DFT results

a-InGaZnO4 cooled at a rate of 3 × 10¹² K/s, H atom (neighbours Ga at 1.53 Å (which has 3 O); nearest O at 2.24 and 2.69 Å) at an O vacancy holding two H (charge 0; as two H on metals; the missing O was bonded to 2 In and 1 Zn; nearest metals In at 2.0 Å, In at 2.1 Å, Zn at 2.2 Å, Ga at 2.9 Å and Zn at 3.3 Å)
functional: HSE06 on r2SCAN geometries
remark: such values missed their lab check, which had only other elements; a learned potential made the glass
²H quadrupole coupling C_Q (eQV_zz/h): 0.086 MHz
electric field gradient asymmetry parameter: 0.07

Ga2O3 in the amorphous state, H atom (neighbours Ga at 1.56 Å (which has 3 O), Ga at 1.97 Å (4 O); nearest O at 2.19 and 2.55 Å) at an O vacancy holding two H (charge 0; as two H on metals; the missing O was bonded to 4 Ga; nearest metals Ga at 1.8 Å, Ga at 2.1 Å, Ga at 2.2 Å, Ga at 2.3 Å and Ga at 3.2 Å)
functional: r2SCAN
remark: such values missed their lab check, which had only other elements; a learned potential made the glass
²H quadrupole coupling C_Q (eQV_zz/h): 0.082 MHz
electric field gradient asymmetry parameter: 0.30

amorphous multicomponent oxide with In, Ga and Zn cations in a mole ratio of 10:1:1, H atom (neighbours In at 1.97 Å (which has 4 O), In at 2.01 Å (5 O); nearest O at 2.77 and 2.91 Å) at an O vacancy holding one H (charge -1; as H on metal; the missing O was bonded to 3 In; nearest metals In at 2.1 Å, In at 2.2 Å, In at 2.4 Å, Ga at 2.9 Å and In at 3.5 Å)
functional: HSE06 on r2SCAN geometries
remark: such values missed their lab check, which had only other elements; a learned potential made the glass; it may ionize in a larger cell; metals trap two of the electrons, and in HSE06 such forms are almost never as stable as charge +1; includes a lasting rearrangement of the glass
²H quadrupole coupling C_Q (eQV_zz/h): 0.042 MHz
electric field gradient asymmetry parameter: 0.38

a-GaZnO (Ga:Zn = 5:1), H atom (of a hydroxyl; nearest O at 0.975 and 2.02 Å; its O has Ga at 1.88 Å (which has 4 O), Ga at 2.00 Å (5 O)) at interstitial H (charge -1; as a hydroxyl; nearest metals Ga at 2.4 Å, Ga at 2.6 Å, Ga at 2.6 Å, Ga at 2.8 Å and Zn at 2.8 Å)
functional: LAK on r2SCAN geometries
remark: such values missed their lab check, which had only other elements; a learned potential made the glass; it may ionize in a larger cell; metals trap two of the electrons, and in HSE06 such forms are almost never as stable as charge +1; includes a lasting rearrangement of the glass
²H quadrupole coupling C_Q (eQV_zz/h): 0.262 MHz
electric field gradient asymmetry parameter: 0.09

amorphous multicomponent oxide with In, Ga and Zn cations in a mole ratio of 2:1:1, H atom (neighbours Zn at 1.85 Å (which has 4 O), In at 2.07 Å (5 O), In at 2.24 Å (5 O); nearest O at 2.85 and 2.85 Å) at an O vacancy holding two H (charge +2; as one H on metal and a hydroxyl; the missing O was bonded to 2 In and 2 Zn; nearest metals Zn at 1.9 Å, In at 2.2 Å, In at 2.2 Å, Zn at 2.6 Å and Zn at 3.5 Å)
functional: r2SCAN
remark: such values missed their lab check, which had only other elements; a learned potential made the glass
²H quadrupole coupling C_Q (eQV_zz/h): 0.028 MHz
electric field gradient asymmetry parameter: 0.80

amorphous In-Ga-Zn oxide (In:Ga:Zn = 5:1:3), H atom (of a hydroxyl; nearest O at 1.002 and 1.57 Å; its O has Zn at 2.01 Å (which has 4 O), In at 2.17 Å (5 O), In at 2.30 Å (6 O)) at interstitial H (charge +1; as a hydroxyl; nearest metals Zn at 2.2 Å, Ga at 2.5 Å, In at 2.7 Å, In at 2.7 Å and In at 2.7 Å)
functional: HSE06 on r2SCAN geometries
remark: such values missed their lab check, which had only other elements; a learned potential made the glass; the structure isn't a minimum in HSE06
²H quadrupole coupling C_Q (eQV_zz/h): 0.189 MHz
electric field gradient asymmetry parameter: 0.04

amorphous In-Ga-Zn oxide (In:Ga:Zn = 4:2:3), H atom (of a hydroxyl; nearest O at 0.973 and 2.06 Å; its O has Zn at 2.02 Å (which has 5 O), Zn at 2.03 Å (4 O), In at 2.45 Å (6 O)) at interstitial H (charge +1; as a hydroxyl; nearest metals Zn at 2.4 Å, In at 2.5 Å, Zn at 2.5 Å, In at 2.6 Å and In at 2.6 Å)
functional: r2SCAN
remark: such values missed their lab check, which had only other elements; a learned potential made the glass
²H quadrupole coupling C_Q (eQV_zz/h): 0.273 MHz
electric field gradient asymmetry parameter: 0.04

amorphous In-Ga oxide (In:Ga = 1:2), H atom (of a hydroxyl; nearest O at 0.973 and 2.33 Å; its O has Ga at 1.89 Å (which has 4 O), Ga at 2.00 Å (5 O)) at an O vacancy holding two H (charge +2; as one H on metal and a hydroxyl; the missing O was bonded to 4 Ga; nearest metals Ga at 1.8 Å, Ga at 2.0 Å, Ga at 2.2 Å, Ga at 2.2 Å and Ga at 3.3 Å)
functional: r2SCAN
remark: such values missed their lab check, which had only other elements; a learned potential made the glass
²H quadrupole coupling C_Q (eQV_zz/h): 0.273 MHz
electric field gradient asymmetry parameter: 0.12